Relaxed structures from a DFT study of an adlayer of acac on Pt(111)

They can include metastable forms and reference structures, such as a clean host or a free molecule. Learned potentials proposed many of the starting structures, and made any amorphous part.

A slab (C40H56O16Pt76), relaxed in rev-vdW-DF2 with the first 38 atoms held:
188
Lattice="12.1874 0 0 -6.0937 10.5546 0 0 0 27.5" pbc="T T F"
Pt 0 0 6
Pt 4.811 0.555 6
Pt 9.622 1.111 6
Pt 2.245 1.667 6
Pt 7.056 2.222 6
Pt -0.321 2.777 6
Pt 4.49 3.333 6
Pt 9.301 3.889 6
Pt 1.924 4.444 6
Pt 6.735 5 6
Pt -0.641 5.555 6
Pt 4.169 6.111 6
Pt -3.207 6.666 6
Pt 1.604 7.222 6
Pt 6.414 7.777 6
Pt -0.962 8.333 6
Pt 3.849 8.888 6
Pt -3.528 9.444 6
Pt 1.283 9.999 6
Pt 3.207 0.37 8.283
Pt 8.018 0.926 8.283
Pt 0.641 1.481 8.283
Pt 5.452 2.037 8.283
Pt 10.263 2.592 8.283
Pt 2.886 3.148 8.283
Pt 7.697 3.703 8.283
Pt 0.321 4.259 8.283
Pt 5.132 4.814 8.283
Pt -2.245 5.37 8.283
Pt 2.566 5.925 8.283
Pt 7.377 6.481 8.283
Pt 0 7.036 8.283
Pt 4.811 7.592 8.283
Pt -2.566 8.147 8.283
Pt 2.245 8.703 8.283
Pt -5.132 9.258 8.283
Pt -0.321 9.814 8.283
Pt 4.49 10.369 8.283
Pt 1.583 0.163 10.507
Pt 6.437 0.688 10.532
Pt 11.226 1.277 10.52
Pt 8.67 2.412 10.522
Pt 1.29 2.984 10.535
Pt 6.066 3.484 10.525
Pt -1.301 4.081 10.52
Pt 5.754 6.275 10.481
Pt -4.17 7.932 10.515
Pt 3.88 1.817 10.558
Pt 3.517 4.58 10.565
Pt 8.362 5.175 10.574
Pt 0.964 5.745 10.577
Pt -1.639 6.877 10.632
Pt 3.182 7.4 10.554
Pt 0.596 8.486 10.597
Pt 5.424 9.096 10.575
Pt -1.912 9.629 10.58
Pt 2.864 10.126 10.579
Pt 2.219 1.601 12.73
Pt 7.047 2.163 12.743
Pt -0.374 2.75 12.744
Pt 6.68 4.948 12.741
Pt 6.399 7.733 12.726
Pt 9.584 1.071 12.752
Pt -0.707 5.486 12.805
Pt 4.146 6.038 12.75
Pt -3.565 9.418 12.769
Pt 12.149 0.002 12.92
Pt 4.839 0.458 12.871
Pt 4.443 3.262 12.924
Pt 9.232 3.837 12.919
Pt 1.844 4.398 12.909
Pt 1.534 7.194 12.875
Pt 3.895 8.78 12.928
Pt 1.287 9.931 12.915
Pt -3.316 6.632 12.976
Pt -1.069 8.205 13.009
H 2.506 1.746 14.743
H 9.953 0.397 14.803
H 0.466 2.777 14.946
O 2.135 4.737 14.936
H 3.997 5.994 14.899
H 5.748 6.498 14.883
O 0.339 0.256 14.977
O 5.377 0.678 14.982
O 4.491 3.392 15.032
O 9.551 3.78 14.973
O -3.669 6.355 15.031
O 1.546 7.454 14.988
O 4.06 8.731 15.033
C 1.285 9.877 14.972
H 7.02 2.721 15.056
H 6.982 4.491 15.076
H -0.897 6.083 15.106
O -1.303 8.58 15.088
H 6.808 8.573 15.068
H -3.656 9.028 15.065
H 2.24 10.356 15.272
H 10.406 2.017 15.383
H -0.612 4.07 15.502
C 4.825 6.462 15.494
C 6.336 0.204 15.613
C 1.425 8.52 15.623
C 10.339 0.961 15.676
C 7.258 3.607 15.685
C -4.454 8.548 15.673
C 2.898 1.692 15.787
C 0.272 3.48 15.78
H 3.318 0.689 15.927
C 4.445 7.827 15.909
C 11.709 0.496 15.968
C 3.906 2.761 15.998
C 8.706 3.636 15.968
C 1.44 4.358 15.959
C 8.048 7.143 15.966
C -1.026 6.415 16.154
C -1.408 7.844 16.166
H 5.008 5.815 16.359
H 9.679 0.876 16.546
H 2.066 1.795 16.487
H 6.67 3.576 16.604
H -4.63 9.106 16.595
H 0.046 2.935 16.702
H -1.771 5.796 16.667
H -0.082 6.269 16.7
C 6.491 0.643 17.036
C 1.482 8.413 17.109
H 6.076 1.648 17.16
C 9.238 3.527 17.249
C 1.875 4.815 17.216
H 2.724 5.5 17.226
C 7.826 6.574 17.22
C 4.447 8.226 17.237
H -2.144 9.543 17.238
C 0.023 0.456 17.268
C 4.209 3.179 17.309
H 7.938 5.499 17.308
C -1.789 8.514 17.33
H 1.09 0.29 17.411
H 7.535 0.637 17.375
H -1.867 3.584 17.36
H 4.841 4.055 17.449
H 1.845 7.422 17.396
H 4.201 9.267 17.433
H 0.465 8.543 17.509
H 2.113 9.193 17.547
H -0.192 10.533 17.689
O 4.786 6.157 18.395
C 4.562 7.384 18.407
O 10.193 0.615 18.545
C 11.441 0.61 18.489
O 3.222 1.358 18.482
C 3.839 2.437 18.508
C 8.502 3.378 18.495
C 1.217 4.532 18.489
C 7.589 7.278 18.469
O 7.267 3.236 18.581
O 0.302 3.707 18.629
O -4.763 8.505 18.576
C -1.637 7.979 18.669
O -1.265 6.816 18.909
H -2.499 9.8 19.534
H 6.999 5.516 19.586
H 2.691 5.717 19.576
H -1.991 4.074 19.673
C 1.663 5.351 19.677
C 7.602 6.423 19.717
C 4.372 8.081 19.739
H 3.567 8.828 19.709
H 0.893 0.017 19.767
C 0.061 0.733 19.759
H 0.491 1.747 19.794
C 4.318 3.011 19.82
C 9.334 3.398 19.756
H 4.366 4.108 19.797
H 0.971 6.208 19.752
C -1.872 8.946 19.814
H 9.726 2.38 19.907
H 8.643 6.119 19.915
H 5.352 2.661 19.982
H 5.302 8.623 19.973
H -0.89 9.329 20.144
H 4.189 7.338 20.525
H 11.597 0.588 20.63
H 3.681 2.65 20.636
H 8.698 3.664 20.609
H 1.55 4.758 20.594
H 7.236 7.01 20.569
H -2.31 8.405 20.664

A slab (C40H56O16Pt76), relaxed in rev-vdW-DF2 with the first 38 atoms held:
188
Lattice="12.1874 0 0 -6.0937 10.5546 0 0 0 27.5" pbc="T T F"
Pt 0 0 6
Pt 4.811 0.555 6
Pt 9.622 1.111 6
Pt 2.245 1.667 6
Pt 7.056 2.222 6
Pt -0.321 2.777 6
Pt 4.49 3.333 6
Pt 9.301 3.889 6
Pt 1.924 4.444 6
Pt 6.735 5 6
Pt -0.641 5.555 6
Pt 4.169 6.111 6
Pt -3.207 6.666 6
Pt 1.604 7.222 6
Pt 6.414 7.777 6
Pt -0.962 8.333 6
Pt 3.849 8.888 6
Pt -3.528 9.444 6
Pt 1.283 9.999 6
Pt 3.207 0.37 8.283
Pt 8.018 0.926 8.283
Pt 0.641 1.481 8.283
Pt 5.452 2.037 8.283
Pt 10.263 2.592 8.283
Pt 2.886 3.148 8.283
Pt 7.697 3.703 8.283
Pt 0.321 4.259 8.283
Pt 5.132 4.814 8.283
Pt -2.245 5.37 8.283
Pt 2.566 5.925 8.283
Pt 7.377 6.481 8.283
Pt 0 7.036 8.283
Pt 4.811 7.592 8.283
Pt -2.566 8.147 8.283
Pt 2.245 8.703 8.283
Pt -5.132 9.258 8.283
Pt -0.321 9.814 8.283
Pt 4.49 10.369 8.283
Pt 1.605 0.172 10.532
Pt 11.242 1.266 10.52
Pt 8.672 2.418 10.523
Pt 1.292 2.952 10.492
Pt 6.095 3.516 10.528
Pt -1.3 4.06 10.535
Pt 3.548 4.609 10.509
Pt 0.972 5.745 10.515
Pt 5.789 6.314 10.534
Pt -1.614 6.859 10.53
Pt -1.91 9.64 10.533
Pt 2.882 10.172 10.537
Pt 6.438 0.697 10.577
Pt 3.894 1.837 10.551
Pt 8.373 5.183 10.603
Pt 3.196 7.397 10.553
Pt -4.168 7.923 10.627
Pt 0.677 8.503 10.583
Pt 5.499 9.076 10.597
Pt -0.604 5.531 12.75
Pt 9.658 1.095 12.753
Pt 2.284 1.669 12.775
Pt 7.082 2.224 12.768
Pt -0.277 2.773 12.758
Pt 1.936 4.407 12.768
Pt 6.747 4.959 12.781
Pt 4.194 6.077 12.772
Pt -0.904 8.328 12.767
Pt 3.892 8.861 12.776
Pt -3.472 9.483 12.786
Pt 0.059 0.006 12.925
Pt 4.868 0.579 12.917
Pt 4.47 3.339 12.881
Pt 9.335 3.851 12.928
Pt 1.658 7.144 12.945
Pt 1.344 9.97 12.948
Pt -3.127 6.708 12.956
Pt 6.444 7.712 12.959
H -1.912 8.88 14.803
O -0.103 0.539 14.935
H 7.149 1.668 14.929
H 3.691 6.89 14.949
O 9.001 3.639 14.97
H 5.62 5.312 14.992
O -3.065 6.531 15.021
O 1.163 6.819 14.993
O 6.24 7.914 15.004
H -4.237 9.37 14.963
H 3.92 9.484 15.005
O 1.141 9.714 15.008
H 9.469 0.63 15.068
H -0.519 3.099 15.076
H 1.859 3.71 15.081
O 4.787 0.704 15.246
H -0.755 4.875 15.158
H 7.406 5.345 15.243
O 4.374 3.47 15.261
H -0.543 7.848 15.373
H 2.725 0.279 15.517
C -0.903 3.927 15.717
C 6.429 5.591 15.691
C -1.521 8.283 15.652
C 3.408 10.236 15.652
C -4.15 10.104 15.787
C 6.752 1.912 15.931
C 0.658 0.26 15.966
H 6.682 3.002 16.018
C 9.845 3.707 15.969
C 3.363 6.785 16
C 6.333 7.041 15.976
C -2.475 7.203 15.97
C 2.034 9.792 15.956
C 5.419 1.312 16.124
C 2.145 3.449 16.116
C 1.886 6.695 16.065
C 3.602 3.361 16.228
H 1.673 2.497 16.427
H 3.829 5.908 16.466
H -1.355 8.944 16.505
H 6.335 5.02 16.622
H 3.727 7.636 16.594
H 4.009 10.36 16.556
H 7.442 1.575 16.717
H -0.35 3.957 16.66
H -3.836 9.601 16.71
H 1.75 4.186 16.833
C 0.227 0.718 17.208
H -0.699 1.296 17.239
C 9.325 3.565 17.252
H 0.128 6.421 17.267
C 1.217 6.472 17.278
C -2.803 6.839 17.281
C 6.243 7.551 17.267
C 1.611 9.491 17.255
H 8.249 3.443 17.353
H 8.638 6.058 17.41
H 6.079 8.626 17.362
H 0.56 9.238 17.402
H 3.781 0.901 17.467
C 4.698 1.512 17.46
C 4.288 3.036 17.559
H 5.215 3.627 17.623
C 2.455 9.497 18.44
O 3.691 9.639 18.426
C 0.847 0.417 18.49
C 10.061 3.601 18.499
C 1.897 6.29 18.548
C 6.232 6.787 18.503
C -2.223 7.395 18.478
O -1.279 8.217 18.497
O -0.906 3.817 18.61
O 6.454 5.563 18.591
O -4.169 10.362 18.633
C 5.526 1.214 18.736
O 3.137 6.338 18.666
O 6.674 1.612 18.841
O 2.287 2.96 18.894
C 3.472 3.241 18.854
H -1.338 9.967 19.523
H 4.989 8.11 19.644
H 11.263 0.403 19.698
C 0.074 0.869 19.705
H -0.056 1.961 19.668
C 9.24 3.32 19.742
H 8.258 3.814 19.698
H 0.619 4.993 19.671
H 8.551 6.253 19.706
C 5.959 7.6 19.746
H 0.751 8.928 19.688
C 4.802 0.481 19.815
H 9.045 2.237 19.802
C 1.036 6.01 19.754
H 0.186 6.705 19.793
C -2.775 6.92 19.805
H 6.724 8.386 19.848
C 1.77 9.321 19.777
H 3.749 0.791 19.889
H 4.206 4.88 19.932
C 4.214 3.782 20.041
H 5.267 3.476 20.07
H -1.975 6.394 20.349
H 1.725 10.311 20.259
H -3.051 7.804 20.4
H 2.384 8.664 20.407
H 0.619 0.586 20.614
H 9.797 3.635 20.632
H 5.965 6.95 20.629
H 1.642 6.092 20.664
H 5.332 0.587 20.768
H 3.682 3.506 20.96

A slab (C40H56O16Pt76), relaxed in rev-vdW-DF2 with the first 38 atoms held:
188
Lattice="12.1874 0 0 -6.0937 10.5546 0 0 0 27.5" pbc="T T F"
Pt 0 0 6
Pt 4.811 0.555 6
Pt 9.622 1.111 6
Pt 2.245 1.667 6
Pt 7.056 2.222 6
Pt -0.321 2.777 6
Pt 4.49 3.333 6
Pt 9.301 3.889 6
Pt 1.924 4.444 6
Pt 6.735 5 6
Pt -0.641 5.555 6
Pt 4.169 6.111 6
Pt -3.207 6.666 6
Pt 1.604 7.222 6
Pt 6.414 7.777 6
Pt -0.962 8.333 6
Pt 3.849 8.888 6
Pt -3.528 9.444 6
Pt 1.283 9.999 6
Pt 3.207 0.37 8.283
Pt 8.018 0.926 8.283
Pt 0.641 1.481 8.283
Pt 5.452 2.037 8.283
Pt 10.263 2.592 8.283
Pt 2.886 3.148 8.283
Pt 7.697 3.703 8.283
Pt 0.321 4.259 8.283
Pt 5.132 4.814 8.283
Pt -2.245 5.37 8.283
Pt 2.566 5.925 8.283
Pt 7.377 6.481 8.283
Pt 0 7.036 8.283
Pt 4.811 7.592 8.283
Pt -2.566 8.147 8.283
Pt 2.245 8.703 8.283
Pt -5.132 9.258 8.283
Pt -0.321 9.814 8.283
Pt 4.49 10.369 8.283
Pt 1.585 0.163 10.508
Pt 6.439 0.689 10.532
Pt 11.228 1.278 10.52
Pt 8.672 2.412 10.522
Pt 1.292 2.984 10.535
Pt 6.067 3.484 10.526
Pt -1.3 4.08 10.52
Pt 5.756 6.275 10.481
Pt -4.168 7.933 10.514
Pt 3.881 1.817 10.557
Pt 3.519 4.58 10.564
Pt 8.364 5.175 10.574
Pt 0.966 5.745 10.577
Pt -1.638 6.877 10.632
Pt 3.183 7.4 10.554
Pt 0.597 8.486 10.597
Pt 5.426 9.096 10.575
Pt -1.91 9.629 10.579
Pt 2.866 10.126 10.579
Pt 2.223 1.601 12.73
Pt 7.051 2.163 12.743
Pt -0.369 2.749 12.745
Pt 6.685 4.948 12.741
Pt 6.404 7.733 12.726
Pt 9.589 1.07 12.752
Pt -0.702 5.486 12.805
Pt 4.151 6.038 12.75
Pt -3.56 9.418 12.769
Pt 12.154 0.001 12.92
Pt 4.844 0.458 12.871
Pt 4.448 3.261 12.924
Pt 9.237 3.837 12.92
Pt 1.848 4.397 12.909
Pt 1.539 7.193 12.875
Pt 3.901 8.78 12.929
Pt 1.292 9.931 12.914
Pt -3.31 6.632 12.976
Pt -1.063 8.206 13.008
H 2.512 1.744 14.744
H 9.96 0.396 14.804
H 0.473 2.777 14.949
O 2.141 4.737 14.935
H 4.007 5.993 14.896
H 5.758 6.497 14.882
O 0.345 0.255 14.977
O 5.384 0.678 14.983
O 4.496 3.391 15.032
O 9.557 3.78 14.974
O -3.662 6.356 15.031
O 1.553 7.453 14.987
O 4.066 8.729 15.034
C 1.292 9.877 14.971
H 7.025 2.72 15.058
H 6.989 4.49 15.077
H -0.89 6.082 15.104
O -1.296 8.579 15.087
H 6.817 8.575 15.072
H -3.646 9.028 15.064
H 2.246 10.356 15.27
H 10.413 2.015 15.383
H -0.604 4.069 15.504
C 4.835 6.46 15.492
C 6.343 0.203 15.613
C 1.434 8.52 15.622
C 10.346 0.96 15.677
C 7.264 3.607 15.686
C -4.443 8.549 15.673
C 2.904 1.689 15.788
C 0.28 3.48 15.783
H 3.325 0.686 15.927
C 4.454 7.825 15.908
C 11.716 0.494 15.969
C 3.912 2.759 15.998
C 8.712 3.635 15.969
C 1.448 4.358 15.96
C 8.059 7.144 15.966
C -1.016 6.414 16.153
C -1.397 7.843 16.166
H 5.018 5.812 16.356
H 9.686 0.876 16.547
H 2.072 1.792 16.488
H 6.676 3.577 16.605
H -4.616 9.108 16.595
H 0.055 2.937 16.705
H -1.76 5.795 16.668
H -0.071 6.269 16.697
C 6.5 0.642 17.036
C 1.495 8.413 17.108
H 6.082 1.647 17.16
C 9.245 3.526 17.25
C 1.887 4.816 17.215
H 2.735 5.5 17.223
C 7.839 6.576 17.221
C 4.46 8.223 17.237
H -2.132 9.542 17.24
C 0.03 0.454 17.269
C 4.216 3.175 17.31
H 7.95 5.501 17.31
C -1.776 8.513 17.331
H 1.096 0.288 17.412
H 7.544 0.639 17.374
H -1.86 3.583 17.36
H 4.847 4.052 17.45
H 1.859 7.423 17.394
H 4.212 9.263 17.434
H 0.478 8.543 17.509
H 2.126 9.195 17.544
H -0.181 10.532 17.69
O 4.804 6.153 18.393
C 4.579 7.38 18.406
O 10.199 0.609 18.545
C 11.447 0.608 18.49
O 3.232 1.353 18.482
C 3.847 2.432 18.508
C 8.509 3.377 18.496
C 1.23 4.535 18.49
C 7.605 7.281 18.471
O 7.274 3.236 18.582
O 0.314 3.712 18.633
O -4.745 8.508 18.578
C -1.618 7.979 18.669
O -1.245 6.816 18.908
H -2.48 9.798 19.537
H 7.013 5.521 19.59
H 2.712 5.713 19.575
H -1.98 4.065 19.674
C 1.681 5.355 19.676
H 0.995 6.218 19.747
C 7.62 6.426 19.719
C 4.392 8.076 19.738
H 3.585 8.822 19.711
H 0.924 0.053 19.757
C 0.065 0.737 19.76
H 0.455 1.767 19.81
C 4.326 3.006 19.82
C 9.342 3.394 19.756
H 4.382 4.102 19.795
C -1.849 8.946 19.815
H 9.728 2.373 19.909
H -3.527 6.117 19.912
H 5.357 2.649 19.988
H 5.321 8.62 19.97
H -0.865 9.334 20.137
H 4.212 7.333 20.525
H 11.608 0.556 20.63
H 3.683 2.651 20.635
H 8.707 3.662 20.609
H 1.561 4.766 20.595
H 7.259 7.014 20.572
H -2.278 8.405 20.669

A slab (C45H63O18Pt76), relaxed in rev-vdW-DF2 with the first 38 atoms held:
202
Lattice="12.1874 0 0 -6.0937 10.5546 0 0 0 27.5" pbc="T T F"
Pt 0 0 6
Pt 4.811 0.555 6
Pt 9.622 1.111 6
Pt 2.245 1.667 6
Pt 7.056 2.222 6
Pt -0.321 2.777 6
Pt 4.49 3.333 6
Pt 9.301 3.889 6
Pt 1.924 4.444 6
Pt 6.735 5 6
Pt -0.641 5.555 6
Pt 4.169 6.111 6
Pt -3.207 6.666 6
Pt 1.604 7.222 6
Pt 6.414 7.777 6
Pt -0.962 8.333 6
Pt 3.849 8.888 6
Pt -3.528 9.444 6
Pt 1.283 9.999 6
Pt 3.207 0.37 8.283
Pt 8.018 0.926 8.283
Pt 0.641 1.481 8.283
Pt 5.452 2.037 8.283
Pt 10.263 2.592 8.283
Pt 2.886 3.148 8.283
Pt 7.697 3.703 8.283
Pt 0.321 4.259 8.283
Pt 5.132 4.814 8.283
Pt -2.245 5.37 8.283
Pt 2.566 5.925 8.283
Pt 7.377 6.481 8.283
Pt 0 7.036 8.283
Pt 4.811 7.592 8.283
Pt -2.566 8.147 8.283
Pt 2.245 8.703 8.283
Pt -5.132 9.258 8.283
Pt -0.321 9.814 8.283
Pt 4.49 10.369 8.283
Pt 1.613 0.141 10.544
Pt 6.374 0.713 10.524
Pt 11.22 1.298 10.509
Pt 3.859 1.812 10.539
Pt 8.633 2.426 10.524
Pt 1.27 2.935 10.502
Pt -1.298 4.043 10.544
Pt 3.538 4.647 10.53
Pt 0.963 5.752 10.512
Pt -1.618 6.873 10.524
Pt -4.185 7.973 10.532
Pt 5.408 9.05 10.531
Pt 2.862 10.155 10.507
Pt 6.084 3.541 10.551
Pt 8.321 5.169 10.556
Pt 5.764 6.278 10.585
Pt 3.199 7.403 10.646
Pt 0.614 8.481 10.593
Pt -1.942 9.623 10.704
Pt 9.569 1.088 12.71
Pt 1.884 4.395 12.714
Pt -0.696 5.531 12.723
Pt 6.04 10.53 12.739
Pt 2.208 1.658 12.78
Pt 6.997 2.175 12.769
Pt 4.441 3.28 12.781
Pt -3.279 6.634 12.753
Pt 6.345 7.746 12.79
Pt 1.185 10.012 12.768
Pt -0.328 2.71 12.874
Pt 9.275 3.86 12.882
Pt 4.142 6.076 12.946
Pt 1.529 7.15 12.927
Pt 3.712 8.9 12.92
Pt 4.703 0.553 13.034
Pt 6.68 4.896 12.961
Pt -1.063 8.315 12.952
Pt -3.649 9.416 13.008
H 1.625 10.429 14.65
H 2.441 4.68 14.734
H 6.003 8.713 14.716
H 9.709 1.641 14.78
H -0.443 5.882 14.823
H -3.119 7.151 14.775
H 0.621 0.401 14.947
O -0.133 2.925 14.946
O 9.52 4.187 14.946
O 1.779 7.163 14.999
O -0.851 8.4 14.997
O 3.858 9.134 14.985
O 5.046 0.539 15.125
H 2.673 1.576 15.078
O 6.945 5.187 15.089
O 4.375 6.274 15.064
H 6.873 7.154 15.141
O -3.655 9.401 15.14
H 11.06 0.388 15.245
H 8.029 1.903 15.236
H 6.059 2.786 15.179
H 3.723 3.547 15.166
H 0.556 4.6 15.458
C 6.525 8.135 15.511
C 9.055 1.965 15.624
C 3.087 4.349 15.579
H -2.236 5.908 15.638
H 0.94 9.095 15.62
C -0.165 0.654 15.69
C 0.138 5.575 15.721
C -2.61 6.926 15.741
C 1.653 9.917 15.654
C 9.377 3.361 15.927
C 3.038 9.496 15.938
C -0.062 2.095 15.951
C 3.923 5.496 15.97
C 1.197 6.546 15.974
C -1.523 7.885 15.978
C -4.511 8.908 16.003
C 2.957 1.332 16.122
C 4.335 0.794 16.18
C 6.165 3.182 16.201
C 6.697 4.557 16.177
H 5.779 7.934 16.28
H 7.396 0.098 16.376
H 2.478 3.957 16.392
H 2.24 0.632 16.546
H 9.174 1.319 16.493
H -0.034 0.077 16.605
H -0.506 5.432 16.591
H -3.329 6.921 16.558
H 5.199 3.171 16.729
H 2.907 2.206 16.775
H 6.801 2.542 16.829
C 0.149 2.629 17.225
C 9.544 3.822 17.25
C 3.544 9.52 17.238
H 0.342 3.694 17.329
C 4.231 5.771 17.34
H 7.243 6.296 17.323
C 1.662 6.844 17.27
H 2.399 7.638 17.338
C -1.092 8.244 17.27
H 6.044 0.442 17.445
C 4.98 0.653 17.428
H -2.313 4.845 17.425
C 6.937 5.255 17.395
H -0.253 8.927 17.366
C -4.285 9.107 17.367
H 4.596 9.299 17.388
H 4.662 6.739 17.592
H -3.393 9.656 17.654
O 3.611 3.649 18.192
O 8.797 1.878 18.399
C 9.35 2.983 18.432
C 3.949 4.819 18.415
O 6.002 8.035 18.354
C 2.754 9.736 18.431
O 1.508 9.79 18.432
C 0.218 1.864 18.465
C 1.124 6.333 18.522
O -2.4 6.71 18.517
C -1.659 7.708 18.491
C 7.045 8.718 18.464
O -0.204 0.703 18.573
O 0.309 5.402 18.604
C 4.362 0.875 18.723
C 6.89 4.676 18.739
O 3.131 0.89 18.879
O 6.559 3.505 18.947
H 1.911 2.654 19.48
H 6.299 0.791 19.74
C 0.828 2.558 19.658
H -1.845 4.48 19.696
H 2.667 7.238 19.742
H -0.465 9.072 19.696
C 3.501 9.806 19.741
H 10.185 0.177 19.767
C 9.811 3.523 19.766
H 0.426 3.571 19.781
H 8.285 5.959 19.751
C 1.595 7.029 19.775
H 1.112 8.009 19.843
C -1.329 8.408 19.783
H 4.225 8.98 19.817
C 5.258 1.085 19.92
C 4.117 5.225 19.861
C 7.257 5.592 19.878
H 6.607 6.476 19.863
C -4.743 9.124 19.865
H -4.132 10.031 19.886
H 4.448 6.259 20.003
H 5.25 2.161 20.139
H -2.195 9.021 20.067
H 10.451 2.765 20.237
H 4.839 4.535 20.318
H -4.184 8.29 20.32
H 8.926 3.622 20.41
H 3.16 5.057 20.372
H 6.53 9.275 20.452
H 0.669 1.948 20.556
H -1.179 7.66 20.574
H 2.788 9.79 20.574
H 1.341 6.427 20.656
H 4.835 0.558 20.786
H 7.151 5.055 20.829

A slab (C45H63O18Pt76), relaxed in rev-vdW-DF2 with the first 38 atoms held:
202
Lattice="12.1874 0 0 -6.0937 10.5546 0 0 0 27.5" pbc="T T F"
Pt 0 0 6
Pt 4.811 0.555 6
Pt 9.622 1.111 6
Pt 2.245 1.667 6
Pt 7.056 2.222 6
Pt -0.321 2.777 6
Pt 4.49 3.333 6
Pt 9.301 3.889 6
Pt 1.924 4.444 6
Pt 6.735 5 6
Pt -0.641 5.555 6
Pt 4.169 6.111 6
Pt -3.207 6.666 6
Pt 1.604 7.222 6
Pt 6.414 7.777 6
Pt -0.962 8.333 6
Pt 3.849 8.888 6
Pt -3.528 9.444 6
Pt 1.283 9.999 6
Pt 3.207 0.37 8.283
Pt 8.018 0.926 8.283
Pt 0.641 1.481 8.283
Pt 5.452 2.037 8.283
Pt 10.263 2.592 8.283
Pt 2.886 3.148 8.283
Pt 7.697 3.703 8.283
Pt 0.321 4.259 8.283
Pt 5.132 4.814 8.283
Pt -2.245 5.37 8.283
Pt 2.566 5.925 8.283
Pt 7.377 6.481 8.283
Pt 0 7.036 8.283
Pt 4.811 7.592 8.283
Pt -2.566 8.147 8.283
Pt 2.245 8.703 8.283
Pt -5.132 9.258 8.283
Pt -0.321 9.814 8.283
Pt 4.49 10.369 8.283
Pt 6.375 0.715 10.536
Pt 11.227 1.299 10.539
Pt 3.838 1.815 10.526
Pt 8.638 2.4 10.494
Pt 1.263 2.941 10.527
Pt 6.073 3.51 10.495
Pt 3.51 4.66 10.541
Pt 8.345 5.176 10.499
Pt 0.952 5.756 10.54
Pt 5.743 6.291 10.527
Pt -4.165 7.962 10.542
Pt 5.417 9.062 10.537
Pt 2.865 10.163 10.52
Pt 1.609 0.135 10.559
Pt -1.266 4.035 10.573
Pt -1.601 6.862 10.556
Pt 3.188 7.426 10.647
Pt 0.612 8.491 10.589
Pt -1.933 9.618 10.681
Pt 4.452 3.293 12.739
Pt 9.557 1.126 12.753
Pt 2.174 1.648 12.768
Pt 7.024 2.224 12.772
Pt 9.236 3.869 12.81
Pt 1.871 4.395 12.769
Pt 6.727 4.961 12.773
Pt -0.698 5.505 12.818
Pt -3.252 6.589 12.798
Pt 6.359 7.738 12.766
Pt 1.201 9.995 12.78
Pt 6.031 10.538 12.784
Pt 4.178 6.046 12.914
Pt 1.555 7.133 12.931
Pt 3.751 8.927 12.922
Pt 4.738 0.544 12.959
Pt -0.421 2.741 12.994
Pt -1.056 8.265 12.974
Pt -3.65 9.388 12.981
H 2.946 2.155 14.706
H 7.184 7.254 14.794
H 8.244 0.711 14.902
H 4.56 3.72 14.934
O 4.246 6.381 14.941
O 5.081 0.711 15.005
O -0.092 2.393 15.038
H 9.707 3.363 15.042
O 4.004 9.198 14.968
O -3.541 9.378 15.045
H 1.287 9.662 14.951
H 2.187 4.673 15.055
O -0.796 8.408 15.14
H -2.731 6.727 15.161
H 6.151 4.412 15.311
O 1.571 7.189 15.26
H 5.856 8.285 15.478
C 1.943 10.367 15.518
C 2.972 1.716 15.731
C 5.13 4.266 15.721
H 0.551 4.458 15.723
C 6.848 7.846 15.678
H 2.162 0.983 15.811
C 1.547 4.881 15.933
H -1.552 5.631 15.934
C 3.228 9.721 15.878
C 4.304 1.1 15.979
C 9.921 2.93 16.041
C 4.527 5.601 15.953
C -2.083 6.592 16.044
C -4.335 8.895 15.976
C -0.861 2.429 16.104
C 1.405 6.338 16.139
C -1.081 7.675 16.105
H 9.206 2.121 16.246
H 7.485 0.14 16.406
H 2.773 2.506 16.462
H 6.727 7.159 16.528
H 5.161 3.66 16.629
H 9.753 3.681 16.826
H 1.933 4.371 16.827
H -2.655 6.521 16.982
H 7.326 3.428 17.248
C 4.315 6.138 17.216
H 0.305 8.871 17.17
C 3.691 9.676 17.194
C 4.797 0.967 17.28
H 0.793 1.782 17.302
C -0.257 2.075 17.31
H 4.105 7.208 17.265
C -0.22 7.918 17.342
C -4.121 9.37 17.264
H 5.814 0.597 17.412
H 4.69 9.267 17.35
H -3.312 10.08 17.412
C 0.91 6.827 17.511
H 1.774 7.336 17.973
O -0.617 5.107 18.155
C 7.297 3.291 18.335
O 7.895 5.595 18.45
C 0.443 5.653 18.407
O 6.282 8.276 18.381
C -4.882 8.981 18.431
C 2.963 10.06 18.375
O 1.801 10.535 18.403
C 4.062 1.33 18.467
O 2.864 1.678 18.473
O 4.354 4.172 18.542
C 4.406 5.413 18.469
C -0.902 2.179 18.601
H 7.847 2.387 18.613
H 6.244 3.18 18.638
C -0.949 8.033 18.693
O 10.064 2.356 18.752
O -2.115 7.723 18.838
C 7.817 4.516 19.014
H 1.975 4.409 19.228
H 0.649 9.25 19.531
H 1.026 2.182 19.645
C 1.305 5.225 19.558
H 4.617 9.313 19.608
H 1.903 0.018 19.716
H 5.819 0.899 19.698
C 4.532 6.221 19.735
H 3.88 7.105 19.723
C 3.655 9.83 19.704
C 4.781 1.239 19.795
C -0.042 2.041 19.841
H 5.555 6.623 19.801
C -0.105 8.514 19.847
C -4.412 9.498 19.772
H 1.946 6.032 19.93
H -3.474 8.981 20.026
H 9.899 0.256 20.179
H -0.184 1.031 20.255
H 4.754 2.233 20.265
H 0.412 7.65 20.296
H 9.265 3.886 20.39
H 0.664 4.836 20.358
H 8.346 6.499 20.384
H 2.987 9.256 20.366
H 4.222 0.555 20.453
C 8.269 4.361 20.491
H -5.161 9.276 20.542
H 8.096 1.503 20.597
H -0.408 2.757 20.59
H 4.332 5.588 20.607
H -0.761 8.941 20.613
C 7.342 3.406 21.237
C 8.445 5.728 21.173
C 7.859 2.027 21.536
O 6.224 3.774 21.572
O -1.451 5.069 21.597
C -2.327 5.907 21.738
H -2.602 8.04 22.044
H 7.122 1.455 22.113
H 8.81 2.104 22.09
O 6.665 7.057 22.106
C 7.415 6.111 22.263
C -2.073 7.189 22.495
H -0.996 7.38 22.562
H -2.464 7.074 23.519
H 8.219 4.58 23.624
C 7.462 5.376 23.592
H 6.476 4.939 23.79
H 7.667 6.107 24.388
